[PBEsol on HSE06 geometries] c-Si, Hf interstitial defect (Hf_i), charge +1, spin 3/2, about Td symmetry, nucleus: Si with 4 Si at 2.34 to 2.46 Å and 1 Hf at 2.80 Å, 2.8 Å from the atom with the most spin, mean of 6 alike (remark: the isotropic part lacks core polarization): isotropic ²⁹Si hyperfine coupling a = -0.57 MHz, axial ²⁹Si hyperfine coupling b (A∥ = a + 2b) = -3.18 MHz
[LAK on r²SCAN geometries] amorphous mixed oxide of indium, gallium and zinc in the atomic proportions 3:1:1, O atom (bonded to 3 In; 2.37 Å from the defect) at interstitial H (charge -1; as a hydroxyl; nearest metals Ga at 2.3 Å, In at 2.5 Å, In at 2.5 Å, In at 2.8 Å and Ga at 2.9 Å) (remark: such values missed their lab check; a learned potential made the glass; it may ionize in a larger cell; metals trap two of the electrons, and in HSE06 such forms are almost never as stable as charge +1; includes a lasting rearrangement of the glass): quadrupole coupling C_Q of ¹⁷O = 5.30 MHz
[DD-RSH-CAM] tetragonal BaTiO3 [P4mm], Rh on Ti's site (remark: the perfect host is probably unstable at 0 K; a further charge may be stable): lowest stable charge = -3 e
[GGA-PBEsol] Ir_6 cluster on 1L-WS2, lowest-lying isomer found, unreacted with the support (remark: the same calculation in r2SCAN+rVV10 missed its lab check): binding energy per atom against isolated adatoms (positive if bound) = 1.77 eV, energy to detach one atom as an isolated adatom = 2.49 eV, energy per atom relative to the bulk metal = 2.87 eV, binding energy per atom against free atoms (positive if bound) = 5.50 eV, energy to split into adsorbed clusters of 3 and 3 atoms = 4.10 eV
[optB88-vdW//rev-vdW-DF2] CCHCHCCHC(a) → CCHCHC(a) + CHC(a) on iodine-precovered rhodium (111) at 3.0 I nm⁻², supercell area of 1.01 nm² (remark: not checked against measurements): reaction energy (each species adsorbed separately) = 0.27 eV
[rev-vdW-DF2] elementary step SiH3I* → SiH3* + I* on the Ni-terminated (100) surface of δ-Ni2Si (axes b < a < c) (remark: it probably has a faster way to split): Si-I distance in the transition state (breaking bond) = 3.49 Å, magnitude of the transition state's imaginary frequency (rigid slab) = 135 cm-1, net Bader charge on the adsorbate in the transition state = -0.03 e, zero-point correction to the forward barrier = -0.01 eV
[r²SCAN+rVV10] Pca21-phase ZrO2 doped with 3.12% La and 3.12% Al (cation-site basis) and containing 1.56% compensating O vacancies (O-site basis), 0 GPa, Zr30LaAlO63 quasirandom supercell, single configuration, single domain, 1-axis on the long axis, 3-axis on the polarization vector as defined from cubic fluorite (remark: not checked against measurements): piezoelectric constant d33 = -3.6 pm/V, piezoelectric constant d31 = -1.5 pm/V, piezoelectric constant d32 = -4.3 pm/V, piezoelectric constant d15 = -2.4 pm/V, piezoelectric constant d24 = 7.0 pm/V, piezoelectric constant d33,f of a clamped film (along c) = -5.46 pm/V
[HSE06 on r²SCAN+rVV10 geometries] polar Pca2₁ ZrO2 containing Sr on 3.12% of cation sites together with compensating O-site vacancies on 1.56% of O sites, (111)-oriented film at -1% epitaxial strain, biaxial, one Zr31SrO63 special quasirandom structure, uniform switching through the t-phase (remark: not checked against measurements): switching barrier = 38.6 meV per formula unit